Formula  Space group  System  Method  Remark  Result  expt.
orthorhombic VOTe  Cmmm, No. 65  -  DFT-PBE  -  mass density 6.420 g/cm3; ⟨dNN⟩ 2.207 angstrom; a-axis length 6.418 angstrom; b 10.07 angstrom; unit-cell parameter c 3.115 angstrom; average distance from the V site to the atoms in its nearest-neighbour shell 1.987 angstrom  -
hexagonal silicon carbide (SiC)  P-6m2, No. 187  -  DFT (LDA)  -  near-Fermi-level density of states (DOS, window half-width ≈ 0.2 eV) 0.286 states/eV per atom; mean carrier speed at the Fermi energy 10.71 10⁵ m/s  -
monoclinic MnSe2O6  P21/c, No. 14  +3% uniaxial strain along [001]  DFT-r2SCAN  -  maximum atom-resolved spin moment 2.822 μ_B; elastic strain energy 1.789 meV/atom; σ_uniaxial (tensile > 0) 1.546 GPa  -
monoclinic Hf2ZrTiN4  P2/m, No. 10  +1% biaxial strain in the (100) plane  MACE-MPA-0 (machine-learned potential)  -  average volume per atom 11.5 Å3/atom  -
hexagonal RuPt  P-6m2, No. 187  +1.5% biaxial strain in the (11-20) plane  optB88-vdW  -  average volume per atom 15.1 Å3/atom  -
monoclinic CdZnSSe  Cm, No. 8  -3% biaxial strain in the (010) plane  DFT-PBE  -  a-axis length 14.81 angstrom; b 4.232 angstrom; unit-cell parameter c 9.549 angstrom; mass density 4.985 g/cm3; ⟨dNN⟩ 2.423 angstrom; distance from cadmium to the closest atom in its first coordination shell 2.530 angstrom  -
monoclinic Sn2Ge3SiN8  Pm, No. 6  +2% biaxial strain in the (001) plane  DFT-PBE  -  CBM effective mass 0.20 m₀  -
FeSn2  I4/mcm  no spin  WC  -  near-Fermi-level density of states (DOS, window half-width ≈ 0.4 eV) 1.155 states/eV per atom  -
SnGe2S3  P4/mmm  on the lattice of SnGe2Se3  DFT-r2SCAN  -  ⟨dNN⟩ 2.678 angstrom; average distance from the S site to its 6 nearest neighbors 2.884 angstrom  -
tetragonal Ca2PbSnF8  P4mm, No. 99  -  PET-MAD-S 1.6+D3(BJ) (machine-learned potential)  -  average volume per atom 15.0 Å3/atom  -
trigonal InGaSSe  P3m1, No. 156  +1.5% biaxial strain in the (0001) plane  HSE06@PBE  -  calculated lowest direct band-gap energy E_dir 1.130 eV  -
CuPt-ordered Ga2AsSb  R3m  -1.5% uniaxial strain along [0001]  MACE-MPA-0 (machine-learned potential)  -  average volume per atom 26.6 Å3/atom  -
kyawthuite (bismuth antimonate)  -  +2% biaxial strain in the (001) plane  DFT-PBEsol  -  frequency of the lowest Γ-point optical mode (negative values denote imaginary frequencies) 46.55 cm^-1; average electronic part of the relative permittivity 5.658; directionally averaged long-wavelength refractive index 2.379  -
fcc copper  -  -  RPBE  -  bulk modulus K 119 GPa  bulk modulus = 137.8 GPa
LiMnF3  Pccn  -  DFT-r2SCAN  -  magnetic moment per atom 1.00 μB/atom  -
orthorhombic BST50 (BaSrTi2O6)  Amm2, No. 38  -  DFT-HSE06  doubtful: it includes the strain energy of another functional's geometry  energy relative to the Pmm2 ordering 3.144 meV/atom  -
orthorhombic TaNb3N4  Pmm2, No. 25  -  PET-OMat-S (machine-learned potential)  -  average volume per atom 11.1 Å3/atom  -
trigonal CaCd2As2  P-3m1, No. 164  -1.5% biaxial strain in the (0001) plane  DFT-PBE  doubtful: the gap is so narrow that the bands may be inverted  CBM effective mass 0.03 m₀  -
monoclinic Mg3CdO4  Cm, No. 8  -  DFT-r2SCAN  -  CBM effective mass 0.33 m₀  -
trigonal InGa3N3Sb  P3m1, No. 156  -0.8% biaxial strain in the (0001) plane  DFT-r2SCAN  -  near-Fermi-level density of states (DOS, window half-width ≈ 0.2 eV) 0.118 states/eV per atom  -
MoWNi  P3m1  -  DFT-r2SCAN  -  average volume per atom 14.3 Å3/atom  -
monoclinic Sc2InAl3Cu3O12  Cm, No. 8  -  DFT-r2SCAN  -  mass density 4.855 g/cm3; ⟨dNN⟩ 1.918 angstrom; a-axis length 5.655 angstrom; b 9.783 angstrom; unit-cell parameter c 8.473 angstrom; cell angle beta (conventional cell) 102.8 °  -
Sn5SeTe4  C2/m  -  PET-OMat-S (machine-learned potential)  without LO-TO splitting  ω_max(Γ) 116 cm^-1  -
cubic strontium hafnate  -  -  DFT-PBE  -  mass density 7.265 g/cm3; ⟨dNN⟩ 2.250 angstrom; a-axis length 4.156 angstrom; shortest distance between hafnium and a neighbouring atom 2.078 angstrom  a = 4.08 Å (perovskite, cubic perovskite cell); SrHfO3 (perovskite): density = 7.74 g/cm³ (from unit-cell volume)
monoclinic LaTa3O9  C2/m, No. 12  -1% uniaxial strain along [010]  DFT-r2SCAN  doubtful  directionally averaged hole effective mass (harmonic mean) 1.640 m₀  -
cubic rubidium hexafluoromanganate(IV)  -  -1.6% biaxial strain in the (111) plane  DFT-r2SCAN  -  magnetic moment per atom 0.33 μB/atom  -
cubic ScPb2TaO6  Fm-3m  -  SevenNet-l3i5 (machine-learned potential)  -  enthalpy of formation -2.35 eV per atom  -
cubic Li2PtSb  F-43m, No. 216  on the lattice of Li2PtGa  DFT-PBEsol  -  near-Fermi-level density of states (DOS, window half-width ≈ 0.2 eV) 0.252 states/eV per atom; mean carrier speed at the Fermi energy 9.290 10⁵ m/s; Drude plasma energy ħω_p averaged over directions 6.742 eV; ρ × λ (directional average) 10.62 10⁻¹⁶ Ω m²  -
HfZrNbSe6  -  ultrathin sheet  DFT-PBE  -  work function Φ 5.13 eV  -
cubic Ta2MoHg  Fm-3m, No. 225  -  DFT-PBEsol  -  average volume per atom 17.5 Å3/atom  -
trigonal Sn2SSe3  P-3m1, No. 164  +1% biaxial strain in the (0001) plane  PBE+D3  -  average volume per atom 26.2 Å3/atom  -
tetragonal HgGaSe2  I-42m, No. 121  -  DFT-PBE  -  enthalpy of formation -0.26 eV per atom  -